Formula; Space group; Functional; Result
thallous tungstate; P-1, no. 2; r²SCAN+rVV10; magnetic moment 0.0 μB per atom
Hf7 P14 Y6; R-3, no. 148; DFT (r2SCAN); "density 6.60 g/cm³; energy above competing phases 28 meV/atom; cohesive energy 5.91 eV/atom; states at Fermi level 0.24 per eV per atom"
N3 Na1 Zr2; I4/mmm, no. 139; DFT (r2SCAN); calculated band gap 1.8 eV
lanthanum pentaphosphide; P2_1/m, no. 11; DFT (r2SCAN); volume 22 Å³ per atom